[HISS] Gd4BiSbO4 (No. 123): net spin moment = 2.80 μ_B/atom
[HSE06] Pu2SOBr2 (No. 115): net spin moment = 1.67 μ_B/atom
[optB88-vdW] MnCo2Ir2ZnGa2 (No. 99): net spin moment = 0.52 μ_B/atom
[HSEsol] Yb2NiPdSb2 (No. 115) (remark: doubtful: the run may have ended in a false, metastable or unconverged electronic or spin state): net spin moment = 0.05 μ_B/atom
[r²SCAN] CoNi4Fe3 (No. 139), cell parameters taken from CoPt4Fe3 (remark: doubtful: the cells may be in different spin or electronic states, so their differences needn't come from the stated change): net spin moment = 1.55 μ_B/atom
[vdW-DF-cx] RhCo (R-3m): net spin moment = 1.00 μ_B/atom
[vdW-DF2] RuPtNi2Ge2 (No. 99): net spin moment = 0.00 μ_B/atom
[GGA-PBEsol] KNiGaF6 (No. 149), parallel spin alignment: net spin moment = 0.22 μ_B/atom
[AM05] Rb2AuNiF6 (No. 225): net spin moment = 0.10 μ_B/atom
[r²SCAN] Co5PtCu (No. 107): net spin moment = 1.39 μ_B/atom
[GGA-PBEsol] CrTiH5 (No. 71): net spin moment = 0.39 μ_B/atom
[LDA+U] KMoOsO6 (No. 149), cell parameters taken from KCrOsO6: net spin moment = 0.23 μ_B/atom